DFT results

At the PBEsol on HSE06 geometries level, Sc on Hf's site next to interstitial H in monoclinic HfO2 (space group P21/c) (charge +1, spin 1/2, about C1 symmetry, nucleus: H with 1 O at 0.98 Å and 1 Sc at 2.27 Å, part of the defect, 2.67 Å from the atom with the most spin) shows a ¹H isotropic hyperfine coupling constant of 0.20 MHz, a ¹H dipolar hyperfine coupling T (A∥ = a_iso + 2T) of 1.74 MHz and a Voronoi spin population of the atom of -0.001 electrons.
According to transition-state theory on r2SCAN+rVV10, the reaction Sn-O-H* + ZrCl4 → Sn-O-ZrCl3* + HCl (next cycle's ligand exchange; following O-H* + SnCl4 → O-SnCl3* + HCl and then O-SnCl3* + H2O → O-SnCl2(OH)* + HCl and then O-SnCl2(OH)* + H2O → O-SnCl(OH)2* + HCl and then O-SnCl(OH)2* + H2O → O-Sn(OH)3* + HCl; the grafted Sn is bonded to one O and one OH of the surface) on (101) face of α-cristobalite (SiO2) bearing 4.9 single silanols (≡Si–OH) per square nanometre (1.63 nm² supercell) (remark: this method missed its lab check on barriers; a lower path may exist; the products lie above the transition state; the starting surface has a lower form) has a lg(k/s⁻¹) for passage over the barrier from the adsorbed state at 100 °C of 0.5, a lg(k/s⁻¹) for passage over the barrier from the adsorbed state at 200 °C of 3.2, a lg(k/s⁻¹) for passage over the barrier from the adsorbed state at 300 °C of 5.0 and a lg(k/s⁻¹) for passage over the barrier from the adsorbed state at 400 °C of 6.3.